cubic caesium iodide(110) slab, t_film = 6.6 Å by DFT-PBE -> IP 5.02 eV [measured: CsI (Pm-3m): ionisation energy 6.45 eV (photoelectric threshold)]
Ag3PS4 (silver orthothiophosphate) (space group Pmn2_1, no. 31), (100)-oriented surface, t_film = 7.5 Å by DFT-PBEsol -> IP 5.72 eV
Ga2AlAsSb2(100) slab (space group Imm2, no. 44), t_film = 4.3 Å by SCAN -> IP 5.09 eV
Ga3AlP3As(010) slab (space group Cm, no. 8), t_film = 5.9 Å by HSE06@PBE -> IP 5.82 eV
ZrCl2 (zirconium(II) chloride), ultrathin sheet by DFT-PBE -> IP 4.10 eV
Ge2BiSbTe5(010) slab (space group Cm, no. 8), t_film = 6.1 Å by DFT-PBE -> IP 4.27 eV
SnGeSeTe (space group R3m), (11-20) surface, 4.2 Å film by DFT (LDA) -> IP 4.86 eV
4H-Ge (space group P63/mmc), (0001) surface, 20.0 Å film, hydrogen-capped by hybrid DFT (HSE06) -> IP 4.60 eV
W2MoTe3SSe2, ultrathin sheet by HSE06@PBE (remark: doubtful) -> IP 4.89 eV
MoS2 (molybdenum(IV) sulfide), ultrathin sheet by DFT-PBEsol -> IP 5.97 eV
Mg2Zn2S3Se (space group P3m1), (11-20) surface, 9.8 Å film by WC -> IP 5.92 eV
Al2PAs(11-20) slab (space group R3m, no. 160), t_film = 7.9 Å by DFT-PBE -> IP 5.67 eV
chalcopyrite copper aluminum selenide(110) slab (space group I-42d, no. 122), t_film = 4.0 Å by DFT-PBE -> IP 5.83 eV
CdMnBr2Cl2, ultrathin sheet by DFT-PBE -> IP 6.10 eV
Cd2Hg2SeTe3(11-20) slab (space group P3m1, no. 156), t_film = 4.5 Å by AM05 -> IP 5.38 eV
Li3Al2GaO6(010) slab (space group C2/m, no. 12), t_film = 8.5 Å by DFT-PBE -> IP 6.01 eV
YAlO3 (yttrium monoaluminate) (space group R-3c, no. 167), (11-20)-oriented surface, t_film = 10.5 Å by DFT-PBEsol -> IP 6.58 eV
ilmenite-type MgGeO3 (space group R-3), (11-20) surface, 4.9 Å film by HSE06@PBE -> IP 8.16 eV
HgGeSe2(100) slab (space group Pmn2_1, no. 31), t_film = 9.8 Å by LAK -> IP 5.48 eV
HfS3 (hafnium trisulphide) (space group P2_1/m, no. 11), ultrathin sheet, 2-layer slab by LAK -> IP 6.35 eV
In2GaAs3(100) slab (space group I-4m2, no. 119), t_film = 8.4 Å by vdW-DF -> IP 4.86 eV
In3GaSe4, ultrathin sheet by hybrid DFT (HSE06) (remark: doubtful) -> IP 6.50 eV
NaCoF4(010) slab (space group Cmmm, no. 65), t_film = 10.7 Å by PBEsol+U -> IP 8.38 eV
Cu2InAlO4(10-10) slab (space group P-3m1, no. 164), t_film = 5.3 Å by DFT-PBEsol -> IP 5.04 eV
beta-gallium mononitride(110) slab, t_film = 11.1 Å by HSE06@PBE -> IP 6.62 eV [measured: GaN (P63mc): ionisation energy 7.5 eV (p-type; sum of electron affinity and band gap)]
GeSi5(100) slab (space group Imm2, no. 44), slab thickness 5.8 Å, H-passivated by DFT (LDA) -> IP 4.95 eV
r-BN (space group R3m), sheet, 2 layers by rev-vdW-DF2 (remark: doubtful) -> IP 5.91 eV
RuSe2 (ruthenium diselenide) (space group Pa-3, no. 205), (001)-oriented surface, t_film = 11.9 Å by DFT (LDA) -> IP 5.23 eV
Si2CO2 (space group I-4m2, no. 119), ultrathin sheet, 1-layer-thick film by r2SCAN+rVV10 -> IP 7.42 eV
hexagonal gallium monosulfide, ultrathin sheet, 1-layer-thick film by PBE+D3 -> IP 6.28 eV [measured: GaS (P63/mmc): ionisation energy 6.5 eV]
W2Se3Te (space group P2_1/m, no. 11), ultrathin sheet, 1-layer-thick film by DFT (LDA) (remark: doubtful) -> IP 5.16 eV
tetragonal magnesium dihydride(001) slab, t_film = 9.0 Å by PBE+D3 -> IP 5.28 eV